Simulation summary

| Formula | Space group | Method | Result |
|---|---|---|---|
| SrPd<sub>12</sub>P<sub>6</sub> | R-3m | DFT (r2SCAN) | states at the Fermi level per eV per atom of its element (Sr 4d) 0.53; states at the Fermi level per eV per atom of its element (Pd 4d) 0.42; states at the Fermi level per eV per atom of its element (P 3p) 0.69 |
| ScCu<sub>2</sub>Ga<sub>2</sub> | P4/nmm | DFT (r2SCAN) | states at the Fermi level per eV per atom of its element (Sc 3d) 0.96; states at the Fermi level per eV per atom of its element (Cu 3d) 0.12; states at the Fermi level per eV per atom of its element (Ga 4s) 0.035; states at the Fermi level per eV per atom of its element (Ga 4p) 0.44 |